DFT results

HfO₂–Y₂O₃ glass (96.9 mol% HfO₂, 3.1 mol% Y₂O₃); r²SCAN with HSE06's shift (remark: a learned potential made the glass); calculated E_g (Tauc): 5.510 eV; refractive index n at λ = 633 nm: 2.078